Computed values

We ran r2SCAN shifted to the HSE06 gap on InNpO4 (Cmmm) and found that its direct absorption onset at α = 1 μm⁻¹ is 3.17 eV, its calculated onset–gap separation (E_onset − E_gap) is 0.05 eV, its direct absorption onset at α = 10 μm⁻¹ is 3.18 eV, its direct optical absorption coefficient α at λ = 589 nm is 0.00 per μm and its ideal solar conversion efficiency of a 0.5 micron thick PV cell without phonon-assisted absorption is 2.9 %.
When lead bismuth fluoride (PbBiF₇) (P2₁) is calculated with r2SCAN shifted to the HSE06 gap, the direct absorption onset at α = 1 μm⁻¹ is 3.59 eV, the calculated onset–gap separation (E_onset − E_gap) is 0.40 eV, the direct absorption onset at α = 10 μm⁻¹ is 4.08 eV, the direct optical absorption coefficient α at λ = 589 nm is 0.00 per μm and the ideal solar conversion efficiency of a 0.5 micron thick PV cell without phonon-assisted absorption is 0.8 %.
We ran r2SCAN+rVV10 shifted to the HSE06 gap on KTlPu2Cl8 (P2/m) and found that its direct absorption onset at α = 1 μm⁻¹ is 3.18 eV, its calculated onset–gap separation (E_onset − E_gap) is 0.17 eV, its direct absorption onset at α = 10 μm⁻¹ is 5.50 eV, its direct optical absorption coefficient α at λ = 589 nm is 0.00 per μm and its ideal solar conversion efficiency of a 0.5 micron thick PV cell without phonon-assisted absorption is 1.7 %.
When AcHAt₂ (R3m) is calculated with r2SCAN+rVV10 shifted to the HSE06 gap, the direct absorption onset at α = 1 μm⁻¹ is 4.06 eV, the calculated onset–gap separation (E_onset − E_gap) is 0.18 eV, the direct absorption onset at α = 10 μm⁻¹ is 4.18 eV, the direct optical absorption coefficient α at λ = 589 nm is 0.00 per μm and the ideal solar conversion efficiency of a 0.5 micron thick PV cell without phonon-assisted absorption is 0.0 %.
We ran r2SCAN+rVV10 shifted to the HSE06 gap on C₁₅H₁₄ClN₅O₄ (C2/c) and found that its direct absorption onset at α = 1 μm⁻¹ is 3.48 eV, its calculated onset–gap separation (E_onset − E_gap) is 0.04 eV, its direct absorption onset at α = 10 μm⁻¹ is 3.52 eV, its direct optical absorption coefficient α at λ = 589 nm is 0.00 per μm and its ideal solar conversion efficiency of a 0.5 micron thick PV cell without phonon-assisted absorption is 1.4 %.
We ran r2SCAN+rVV10 shifted to the HSE06 gap on C₁₈H₁₈N₂O₆ (P1̄) and found that its direct absorption onset at α = 1 μm⁻¹ is 4.32 eV, its calculated onset–gap separation (E_onset − E_gap) is 0.29 eV, its direct absorption onset at α = 10 μm⁻¹ is 4.75 eV, its direct optical absorption coefficient α at λ = 589 nm is 0.00 per μm and its ideal solar conversion efficiency of a 0.5 micron thick PV cell without phonon-assisted absorption is 0.0 %.
When NiAu₂(CN)₈·8H₂O (P1̄) is calculated with r2SCAN+rVV10 shifted to the HSE06 gap, the direct absorption onset at α = 1 μm⁻¹ is 5.28 eV, the calculated onset–gap separation (E_onset − E_gap) is 0.38 eV, the direct absorption onset at α = 10 μm⁻¹ is 7.38 eV, the direct optical absorption coefficient α at λ = 589 nm is 0.00 per μm and the ideal solar conversion efficiency of a 0.5 micron thick PV cell without phonon-assisted absorption is 0.0 %.
When potassium praseodymium iodide (K₂PrI₅) (Pnma) is calculated with r2SCAN+rVV10 shifted to the HSE06 gap (remark: 4f levels left out), the direct absorption onset at α = 1 μm⁻¹ is 3.99 eV, the calculated onset–gap separation (E_onset − E_gap) is 0.12 eV, the direct absorption onset at α = 10 μm⁻¹ is 4.09 eV, the direct optical absorption coefficient α at λ = 589 nm is 0.00 per μm and the ideal solar conversion efficiency of a 0.5 micron thick PV cell without phonon-assisted absorption is 0.0 %.
We ran r2SCAN+rVV10 shifted to the HSE06 gap on tantalum oxide (Ta₂O₅) (C2/m) and found that its direct absorption onset at α = 1 μm⁻¹ is 4.74 eV, its calculated onset–gap separation (E_onset − E_gap) is 0.92 eV, its direct absorption onset at α = 10 μm⁻¹ is 4.82 eV, its direct optical absorption coefficient α at λ = 589 nm is 0.00 per μm and its ideal solar conversion efficiency of a 0.5 micron thick PV cell without phonon-assisted absorption is 0.0 %.
We ran r2SCAN shifted to the HSE06 gap on Cs₂Np₃O₁₄Se₂ (P1̄) and found that its direct absorption onset at α = 1 μm⁻¹ is 3.75 eV, its calculated onset–gap separation (E_onset − E_gap) is 0.33 eV, its direct absorption onset at α = 10 μm⁻¹ is 4.57 eV, its direct optical absorption coefficient α at λ = 589 nm is 0.00 per μm and its ideal solar conversion efficiency of a 0.5 micron thick PV cell without phonon-assisted absorption is 0.8 %.
We ran r2SCAN shifted to the HSE06 gap on GdSb₃O₉ (P2₁/m) and found that its direct absorption onset at α = 1 μm⁻¹ is 3.75 eV, its calculated onset–gap separation (E_onset − E_gap) is 0.42 eV, its direct absorption onset at α = 10 μm⁻¹ is 4.72 eV, its direct optical absorption coefficient α at λ = 589 nm is 0.00 per μm and its ideal solar conversion efficiency of a 0.5 micron thick PV cell without phonon-assisted absorption is 0.4 %.
When CsWAsO6 (Ima2) is calculated with r2SCAN shifted to the HSE06 gap, the direct absorption onset at α = 1 μm⁻¹ is 4.09 eV, the calculated onset–gap separation (E_onset − E_gap) is 0.27 eV, the direct absorption onset at α = 10 μm⁻¹ is 4.35 eV, the direct optical absorption coefficient α at λ = 589 nm is 0.00 per μm and the ideal solar conversion efficiency of a 0.5 micron thick PV cell without phonon-assisted absorption is 0.0 %.
We ran r2SCAN shifted to the HSE06 gap on Cu₂K₃HP₄O₁₄ (P1̄) and found that its direct absorption onset at α = 1 μm⁻¹ is 4.45 eV, its calculated onset–gap separation (E_onset − E_gap) is 0.04 eV, its direct absorption onset at α = 10 μm⁻¹ is 4.75 eV, its direct optical absorption coefficient α at λ = 589 nm is 0.00 per μm and its ideal solar conversion efficiency of a 0.5 micron thick PV cell without phonon-assisted absorption is 0.0 %.
When GdGa3(BO3)4 (R32) is calculated with r2SCAN shifted to the HSE06 gap, the direct absorption onset at α = 1 μm⁻¹ is 7.09 eV, the calculated onset–gap separation (E_onset − E_gap) is 0.40 eV, the direct absorption onset at α = 10 μm⁻¹ is 8.97 eV, the direct optical absorption coefficient α at λ = 589 nm is 0.00 per μm and the ideal solar conversion efficiency of a 0.5 micron thick PV cell without phonon-assisted absorption is 0.0 %.
We ran r2SCAN shifted to the HSE06 gap on SrHF (P4/nmm) and found that its direct absorption onset at α = 1 μm⁻¹ is 4.91 eV, its calculated onset–gap separation (E_onset − E_gap) is 0.92 eV, its direct absorption onset at α = 10 μm⁻¹ is 5.30 eV, its direct optical absorption coefficient α at λ = 589 nm is 0.00 per μm and its ideal solar conversion efficiency of a 0.5 micron thick PV cell without phonon-assisted absorption is 0.0 %.
We ran r2SCAN shifted to the HSE06 gap on rubidium strontium plutonium oxide (RbSr₂PuO₅) (Immm) and found that its direct absorption onset at α = 1 μm⁻¹ is 3.31 eV, its calculated onset–gap separation (E_onset − E_gap) is 0.46 eV, its direct absorption onset at α = 10 μm⁻¹ is 5.26 eV, its direct optical absorption coefficient α at λ = 589 nm is 0.00 per μm and its ideal solar conversion efficiency of a 0.5 micron thick PV cell without phonon-assisted absorption is 1.4 %.